We ran DFT-r2SCAN on YSeF (P63/mmc) and found that its formation energy is -3.18 eV per atom.